Calculated properties

Q: What does LDA give for Si2GeC in P-4m2 (remark: doubtful: it includes the strain energy of another functional's geometry)?
A: The formation energy referenced to the F-43m phases of SiC and SiGe is 421.5 meV per atom.

Q: What does MS2 give for Si4GeC3 in P-43m?
A: The formation energy referenced to the F-43m phases of SiC and SiGe is 428.9 meV per atom.